DFT results

We ran ωB97M-V//r2SCAN+rVV10 on the SiCl2/Ge(100) adsorption system, bare p(2×2) substrate with buckled dimers (molecularly adsorbed at 0.78 per nm²) (remark: the same calculation in r2SCAN+rVV10 missed its lab check) and found that its binding energy to the surface (negative if bound) is -1.86 eV.
When AlMe2Cl adsorbed on hydroxylated bixbyite In2O3(111), with 3.4 bridging OH per nm² (molecularly adsorbed at 0.56 per nm²) is calculated with RPBE-D3//r2SCAN+rVV10 (remark: not checked against measurements; counts from the monomer, though the vapour can be largely dimers; at best metastable, as a reacted form is lower in r2SCAN+rVV10), the binding energy to the surface (negative if bound) is -2.12 eV.
When W(CO)6 on chlorine-terminated monoclinic HfO2(-111) with terminal and bridging Cl densities of 2.3 and 6.9 per nm² (molecularly adsorbed at 0.76 per nm²) is calculated with rev-vdW-DF2//r2SCAN+rVV10 (remark: not checked against measurements), the binding energy to the surface (negative if bound) is -0.39 eV.
We ran r2SCAN+rVV10 on W(NtBu)2(NMe2)2 adsorbed on fluorinated α-Al2O3(0001), with 15.3 bridging F per nm² (coverage 0.73 per nm², intact) (remark: not checked against measurements) and found that its binding energy to the surface (negative if bound) is -0.71 eV.
When Ru(EtCp)2 adsorbed on bare TiN(100) (coverage 0.86 per nm², intact) is calculated with rev-vdW-DF2 (remark: the same calculation in r2SCAN+rVV10 missed its lab check), the binding energy to the surface (negative if bound) is -0.85 eV.
When Ti(0001) with adsorbed N2O and no other surface species or termination layer (molecularly adsorbed at 0.84 per nm²) is calculated with vdW-DF2 (remark: the same calculation in r2SCAN+rVV10 missed its lab check; at best metastable, as a reacted form is lower in r2SCAN+rVV10), the binding energy to the surface (negative if bound) is -4.26 eV.
When Te(SiMe3)2 adsorbed on α-cristobalite SiO2(101) with 4.9 single silanols per nm² (molecularly adsorbed at 0.61 per nm²) is calculated with ωB97M-V//r2SCAN+rVV10 (remark: the same calculation in r2SCAN+rVV10 missed its lab check), the binding energy to the surface (negative if bound) is -0.91 eV.
We ran optB88-vdW//rev-vdW-DF2 on the Zn(C2H5)F adsorbate on Ru(0001) (remark: the same calculation in rev-vdW-DF2 missed its lab check) and found that its ΔE_ads (negative for stable adsorption) is -1.52 eV and its formation energy relative to Zn(s), CH4(g), HF(g) and H2(g) is 0.17 eV.
We ran r2SCAN+rVV10 on hexafluoroacetylacetone (enol) adsorbed on a free monolayer of MoS2, with one top S in 16 missing (molecularly adsorbed at 0.72 per nm²) (remark: not checked against measurements) and found that its binding energy to the surface (negative if bound) is -0.61 eV.
When the SiF2/C54-TiSi2(001) adsorption system with a bare substrate (molecularly adsorbed at 0.64 per nm²) is calculated with optB88-vdW (remark: not checked against measurements; the thin slab distorts; the surface is metastable, as it has a lower form; a bond of the surface opens), the binding energy to the surface (negative if bound) is -2.26 eV.
We ran rev-vdW-DF2 on Pt(MeCp)Me3 adsorbed on bare Ir(111) (coverage 0.98 per nm², intact) (remark: the same calculation in r2SCAN+rVV10 missed its lab check) and found that its binding energy to the surface (negative if bound) is -1.12 eV.
We ran RPBE//rev-vdW-DF2 on the SiHCl3 adsorbate on Mo(110) (remark: the same calculation in rev-vdW-DF2 missed its lab check; some starts fell apart, so it may be short-lived) and found that its ΔE_ads (negative for stable adsorption) is 0.56 eV and its energy of formation from HCl(g), SiH4(g) and H2(g) is -1.58 eV.
We ran r2SCAN+rVV10 on SiH2I2 adsorbed on OH-terminated 4H-SiC(0001), with one OH on each top Si atom (molecularly adsorbed at 1.02 per nm²) (remark: not checked against measurements; an idealized termination) and found that its binding energy to the surface (negative if bound) is -0.40 eV.
When GeCl4 adsorbed on bare NiAl(110) (coverage 1.08 per nm², intact) is calculated with vdW-DF2 (remark: the same calculation in r2SCAN+rVV10 missed its lab check; at best metastable, as a reacted form is lower in r2SCAN+rVV10), the binding energy to the surface (negative if bound) is -0.39 eV.
When CH4 on GaN(0001) with 75% of top Ga sites capped by NH2 and 25% by NH3 (molecularly adsorbed at 0.95 per nm²) is calculated with HSE06-D3//r2SCAN+rVV10 (remark: not checked against measurements; the slab has an unscreened polarization field), the binding energy to the surface (negative if bound) is -0.15 eV.
We ran ωB97M-V//r2SCAN+rVV10 on InEt3 adsorbed on bare amorphous InGaZnO4 (molecularly adsorbed at 0.86 per nm²) (remark: not checked against measurements; one small patch, and a learned potential made the glass; at best metastable, as a reacted form is lower in r2SCAN+rVV10) and found that its binding energy to the surface (negative if bound) is -2.02 eV.
We ran RPBE-D3//r2SCAN+rVV10 on InMe3 adsorbed on bare hexagonal La2O3(0001) (molecularly adsorbed at 0.83 per nm²) (remark: not checked against measurements) and found that its binding energy to the surface (negative if bound) is -1.15 eV.
We ran CCSD(T)-corrected RPA+rSE//r2SCAN+rVV10 on AlCl3/β-Si3N4(0001) with 6.0 nm⁻² Si–H and 6.0 nm⁻² NH (molecularly adsorbed at 0.67 per nm²) (remark: not checked against measurements; counts from the monomer, though the vapour can be largely dimers) and found that its binding energy to the surface (negative if bound) is -1.53 eV.
When Si-terminated hexagonal MoSi2(10-11) with adsorbed SiH2Br2 is calculated with r2SCAN+rVV10//rev-vdW-DF2 (remark: the same calculation in rev-vdW-DF2 missed its lab check), the ΔE_ads (negative for stable adsorption) is -0.49 eV and the energy of formation from HBr(g), SiH4(g) and H2(g) is -2.09 eV.
When Si0.5Ge0.5(100)-(2×1) with Cl-capped dimers (one Cl per dimer atom) and adsorbed GeH4 (molecularly adsorbed at 0.82 per nm²) is calculated with HSE06-D3//r2SCAN+rVV10 (remark: not checked against measurements; one random arrangement of the alloy), the binding energy to the surface (negative if bound) is -0.18 eV.
When the C2H6 adsorbate on Rh(211) is calculated with rev-vdW-DF2 (remark: this method missed its lab check), the ΔE_ads (negative for stable adsorption) is -0.39 eV and the ΔE_form (ref. CH4(g) and H2(g)) is 0.32 eV.
We ran RPBE//rev-vdW-DF2 on SiH2Cl2 adsorbed on the (110) facet of Mo3Si with Si as the terminating layer (remark: the same calculation in rev-vdW-DF2 missed its lab check; some starts fell apart, so it may be short-lived) and found that its ΔE_ads (negative for stable adsorption) is -0.77 eV and its energy of formation from HCl(g), SiH4(g) and H2(g) is -2.19 eV.
When aniline adsorbed on Si(100)-(2×1), with one Cl on each dimer atom (molecularly adsorbed at 0.85 per nm²) is calculated with RPBE-D3//r2SCAN+rVV10 (remark: not checked against measurements), the binding energy to the surface (negative if bound) is -0.36 eV.
When HCl adsorbed on the fluorinated m-ZrO2(-111) surface with a surface F density of 18.0 nm⁻² (molecularly adsorbed at 0.75 per nm²) is calculated with RPA+rSE@PBEsol//r2SCAN+rVV10 (remark: not checked against measurements; the surface is metastable, as it has a lower form; a bond of the surface opens), the binding energy to the surface (negative if bound) is -0.36 eV.